Computed values

According to the study of a defect (r2SCAN, against HSE06's band edges, with one trapped carrier's self-interaction removed), hydrogen at an interstitial site (Hᵢ) in trigonal LaGeSbO₆ (P312, No. 149) has an energy of formation of the defect with the Fermi energy at the gap centre, in the growth limit that favours it of 0.30 eV.

At the the study of a defect (r2SCAN, against HSE06's band edges, with one trapped carrier's self-interaction removed) level, a substitutional thallium impurity at the lead site (Tl_Pb) in monoclinic Pb₂TeO₅ (C2/c, No. 15) shows an energy of formation of the defect with the Fermi energy at the gap centre, in the growth limit that favours it of 0.34 eV, an acceptor-related photoluminescence band maximum ħω_max of 1.31 eV and a classical capture barrier height in the configuration coordinate diagram of 0.50 eV.

At the the study of a defect (r2SCAN, against HSE06's band edges) level, a substitutional aluminum impurity at the titanium site (Al_Ti) in orthorhombic Ti₂ON₂ (Iba2, No. 45) shows an energy of formation of the defect with the Fermi energy at the gap centre, in the growth limit that favours it of 1.69 eV.

At the the study of a defect (r2SCAN, against HSE06's band edges) level, a substitutional nitrogen impurity at the oxygen site (N_O) in monoclinic potassium thallium uranium oxide KTl₃UO₅ (Cm, No. 8) shows an energy of formation of the defect with the Fermi energy at the gap centre, in the growth limit that favours it of 3.07 eV.

At the the study of a defect (r2SCAN, against HSE06's band edges, with one trapped carrier's self-interaction removed) level, a substitutional germanium impurity at the arsenic site (Ge_As) in orthorhombic As₂O₅ (P2₁2₁2₁, No. 19) shows an energy of formation of the defect with the Fermi energy at the gap centre, in the growth limit that favours it of 1.47 eV and an acceptor-related photoluminescence band maximum ħω_max of 0.94 eV.

According to the study of a defect (r2SCAN, against HSE06's band edges), interstitial H in Li3CuTe2 (Ibam) has an energy of formation of the defect with the Fermi energy at the gap centre, in the growth limit that favours it of 1.16 eV and an E_f(H_i⁺, EF = E_VBM) of 1.11 eV.

At the the study of a defect (r2SCAN+rVV10, against HSE06's band edges, with one trapped carrier's self-interaction removed) level, Li on Mg's site in Mg3Te2I2 (P-4m2) shows an energy of formation of the defect with the Fermi energy at the gap centre, in the growth limit that favours it of 0.47 eV.

At the the study of a defect (r2SCAN, against HSE06's band edges) level, hydrogen at an interstitial site (Hᵢ) in cubic tin sulfide SnS (P2₁3, No. 198) shows an energy of formation of the defect with the Fermi energy at the gap centre, in the growth limit that favours it of 1.47 eV.

According to the study of a defect (r2SCAN+rVV10, against HSE06's band edges, with one trapped carrier's self-interaction removed), a substitutional thallium impurity at the lead site (Tl_Pb) in rhombohedral lead thorium iodide PbThI₆ (R3̄, No. 148) has an energy of formation of the defect with the Fermi energy at the gap centre, in the growth limit that favours it of 0.76 eV, a peak emission energy Eem of 1.81 eV and a classical capture barrier height in the configuration coordinate diagram of 1.98 eV.

According to the study of a defect (r2SCAN, against HSE06's band edges), a hydrogen self-interstitial (Hᵢ) in cubic rubidium palladium hydride Rb₂PdH₆ (Fm3̄m, No. 225) has an energy of formation of the defect with the Fermi energy at the gap centre, in the growth limit that favours it of 0.70 eV.

At the the study of a defect (r2SCAN+rVV10, against HSE06's band edges) level, hydrogen at an interstitial site (Hᵢ) in hexagonal Tl₃BO₃ (P6₃/m, No. 176) shows an energy of formation of the defect with the Fermi energy at the gap centre, in the growth limit that favours it of 1.10 eV.

At the the study of a defect (r2SCAN, against HSE06's band edges, with one trapped carrier's self-interaction removed) level, a missing lithium atom (v_Li) in antifluorite Li₂Te (Fm3̄m, No. 225) shows an energy of formation of the defect with the Fermi energy at the gap centre, in the growth limit that favours it of 0.01 eV.